| crystal | symmetry | case | theory | remark | calculated band gap [eV] | measured |
|---|---|---|---|---|---|---|
| SnSi<sub>2</sub>Ge<sub>3</sub> | Imm2 | uniaxial [010] strain of -2% | GLLB-SC | - | 0.60 | - |
| VTiSi<sub>2</sub> | Cmmm | uniaxial [001] strain of +1.5% | LDA | - | 0.00 | - |
| strontium hafnate (SrHfO<sub>3</sub>) | R3m | same cell size and shape as SrTiO<sub>3</sub> | GW (G0W0@PBE) | - | 5.77 | unstrained SrHfO3 (cubic perovskite, Pm-3m): band gap 6.1 eV |
| Zr<sub>2</sub>NbN<sub>3</sub> | I4/mmm | uniaxial [001] strain of +1% | WC | - | 0.00 | - |
| TiCoSi | Pnma | - | PBEsol | - | 0.00 | - |
| 18R-ZnS | R3m | -1% uniaxial strain along [0001] | PBEsol | - | 2.12 | unstrained ZnS (β, F-43m): band gap 3.6 eV (0 K) |
| simple cubic bismuth | Pm-3m | - | r2SCAN+D3(BJ) | - | 0.00 | Bi (phase not stated): band gap 0.8 eV (monolayer, planar honeycomb bonded to SiC(0001), topologically nontrivial gap) |
| ordered Cd<sub>0.5</sub>Hg<sub>0.5</sub>S | P3m1 | - | HSE06 | - | 1.17 | - |
| ordered ScCl<sub>1.5</sub>Br<sub>1.5</sub> | Pm | - | HSE06 | - | 3.72 | - |
| GeBi2Te4 | R3m | - | HSEsol | doubtful: the step to a band edge, which was taken from another method's bands, may not hold here | 0.45 | GeBi2Te4 (trigonal, R-3m): band gap 0.19 eV |
| beta-silicon nitride | - | relaxed from P63/m | rSCAN | - | 4.92 | Si3N4 (amorphous): band gap 5.0 eV (approximate value) |
| ordered Si<sub>0.5</sub>Ge<sub>0.25</sub>Sn<sub>0.25</sub> | P-4m2 | uniaxial [110] strain of +0.8% | PBE | doubtful: the gap is so narrow that the bands may be crossed or inverted | 0.07 | - |